Sc2LiAl2 (P4/mbm)
functional: HSE12s
volume: 20.3 Å³/atom

(010) orthorhombic Pd2In surface (Pnma, orthorhombic), t_film = 6.3 Å
functional: HSE06
computed band gap: 0.00 eV

triclinic Fe5Pt4Ni4 (P-1, triclinic), Mo dopant on a Fe site (next to 4 Fe, 3 Ni and 5 Pt), 1 of 10 replaced
functional: optB88-vdW
remark: doubtful: it includes the strain energy of another functional's geometry
substitution energy: 0.17 eV

Zn3Ga2Si3N8 (Cmm2), neutral Zn-on-Ga antisite (next to 2 N), 32-atom cell
functional: B1WC
computed gap between filled and empty levels: 0.000 eV